{"compound": "SiH3SiH2 adsorbed on Co/Si-terminated CoSi(100)", "method": "rev-vdW-DF2", "shortest interfacial Si–Co bond, adsorbate Si to surface Co [angstrom]": 2.29, "minimum Si-Si bond length between adsorbate and surface [angstrom]": 2.76, "shortest interfacial H–Co bond, adsorbate H to surface Co [angstrom]": 1.54, "r_max(Si–H), adsorbate-internal bonds [angstrom]": 1.79, "intramolecular Si–Si bond length of the adsorbed species [angstrom]": 2.42}
{"compound": "SiFI₂ on the Si-terminated (111) surface of CoSi₂", "method": "rev-vdW-DF2", "shortest interfacial Si–Co bond, adsorbate Si to surface Co [angstrom]": 2.23, "minimum Si-Si bond length between adsorbate and surface [angstrom]": 2.85, "shortest interfacial I–Si bond, adsorbate I to surface Si [angstrom]": 3.06, "d(F–Si) in the adsorbate [angstrom]": 1.63, "r_max(Si–I), adsorbate-internal bonds [angstrom]": 2.58}
{"compound": "SiH2(NMe2)2 adsorbed on bare Co(0001)", "system": "coverage 1.19 per nm², intact", "method": "vdW-DF2", "remark": "at best metastable, as a reacted form is lower in r2SCAN+rVV10", "closest bonding distance of adsorbate Si to surface Co [angstrom]": 2.32}